Computed values

Experiment gives K2CO3 (P21/c) a formation enthalpy of -1151 kJ/mol (298 K). r2SCAN predicts that γ-salt of tartar has an E$_f$ of -1.91 eV/atom. r2SCAN gives Cs$_3$OsF$_7$ (cesium osmium fluoride) in P4/mbm an average on-site plus induced spin moment μ$_s$ per Os of 2 μB.